Calculated properties

When AcI2Cl (space group Cmcm, #63) is calculated with r2SCAN+rVV10, the electron mass (along a) is 0.94 m_e, the electron mass (along b) is 1.0 m_e and the electron mass (along c) is 1.5 m_e.
We ran r2SCAN on intermetallic Pd2AuAl2 (space group Cmc21, #36) and found that its reflectance (450 nm) is 46 %, its reflectance (550 nm) is 49 %, its reflectance (633 nm) is 58 % and its reflectance (650 nm) is 59 %.
We ran HSE06 on Na3CaB2O6 (space group P-3m1, #164) and found that its calculated band gap is 0.00 eV.
When Ba3In2As4 (barium indium arsenide) (space group Pnnm, #58) is calculated with r2SCAN+rVV10, the hole mass (along c) is 0.17 m_e, the hole mass (along b) is 0.59 m_e and the hole mass (along a) is 5.3 m_e.
We ran r2SCAN on intermetallic Ba3Pt2Ga9 (space group Immm, #71) and found that its reflectance (450 nm) is 54 %, its reflectance (550 nm) is 55 %, its reflectance (633 nm) is 58 % and its reflectance (650 nm) is 58 %.
We ran HSE06 on Na3OI (space group Pm-3m, #221) and found that its calculated least direct gap is 3.48 eV, its calculated band gap with spin-orbit coupling is 3.43 eV and its calculated least direct gap with spin-orbit coupling is 3.43 eV.
When intermetallic Sc2HfCu3 (space group Cmmm, #65) is calculated with r2SCAN, the bulk modulus is 108 GPa.
When intermetallic Au8Zn2Sn (space group C2/m, #12) is calculated with r2SCAN, the interband ε2 (0.5 eV) is 129, the interband ε2 (0.75 eV) is 71, the interband ε2 (1 eV) is 49, the interband ε2 (1.25 eV) is 33, the interband ε2 (1.5 eV) is 25 and the interband ε2 (2 eV) is 15.
When AgSb (silver antimonide) (space group P-1, #2) is calculated with r2SCAN, the states at the Fermi level is 0.33 per eV per atom.
When PrRu4B4 (praseodymium ruthenium boride) (space group I41/acd, #142) is calculated with r2SCAN, the shear modulus is 115 GPa, the Young's modulus is 299 GPa, the Poisson ratio is 0.30, the density is 9.12 g/cm³, the hydrostatic bulk modulus is 249 GPa and the universal anisotropy index is 0.11.
When K8O3Br2 (space group C2/m, #12) is calculated with r2SCAN+rVV10 shifted to the HSE06 gap, the calculated onset above band gap is 0.19 eV, the onset of direct absorption at 10 per μm is 3.61 eV, the direct absorption at 589 nm is 0.00 per μm and the efficiency of an ideal solar cell 0.5 μm thick by direct absorption is 15.6 %.
When intermetallic ZrTa2W (space group P4/mmm, #123) is calculated with r2SCAN, the width of hyperbolic range is 0.00 eV and the mean interband ε2 from 800 to 2500 nm is 35.